low-density amorphous InGaZnO₄ (5.24 g/cm³), O atom (bonded to 3 Ga and 1 Zn; to 2 Ga and 1 Zn without the defect; 2.73 Å from the defect) at an O vacancy holding two H (charge 0; as two H on metals; the missing O was bonded to 2 In and 2 Zn; nearest metals In at 1.9 Å, In at 2.2 Å, Zn at 2.3 Å, Zn at 2.3 Å and Ga at 3.4 Å) by DFT-r2SCAN (remark: not checked against measurements; a learned potential made the glass; with the core hole its sign may differ) → initial-state ΔBE(O 1s) vs. the O mean in the defect-free film 0.31 eV, ΔEB(O 1s, initial state) with respect to the same site in the defect-free cell 0.20 eV